Calculated properties

B at the Σ19 symmetric tilt GB with boundary plane (116) and tilt axis [1-10] in bcc W, boundary loaded with 1.62 solute atoms per nm² by r2SCAN (remark: this method missed its lab check) => E_seg at the most stable site (reference: most stable site in bulk W, negative = bound) -4.09 eV